{"formula": "Si2ON2", "sg": "Cmc21", "case": "Sr on Si's site", "xc": "DD-RSH-CAM", "distance from the Sr atom to its nearest neighbour, O (charge +1) [Å]": 2.23, "displacement of the Sr atom from the lattice site (charge +1) [Å]": 2.59, "distance from the Sr atom to its nearest neighbour, O (charge 0) [Å]": 2.19, "displacement of the Sr atom from the lattice site (charge 0) [Å]": 2.09}